Calculated properties

1. FeTa2VO8 (space group #44): r2SCAN+U maximum local moment m_max 3.99 Bohr magnetons, magnetic polarization J 0.26 T, energetic preference for ferromagnetism over the lowest-lying alternative ordering -67 meV per magnetic atom
2. NiSiO3 (space group R-3): r2SCAN+U maximum local moment m_max 1.69 Bohr magnetons, magnetic polarization J 0.00 T, energetic preference for ferromagnetism over the lowest-lying alternative ordering -3 meV per magnetic atom
3. ordered Na0.5Li0.5Si (space group #15): DFT-LDA enthalpy of formation -0.09 eV per atom
4. YZn3 (space group Pnma): DFT (PBE) calculated E_gap 0.00 eV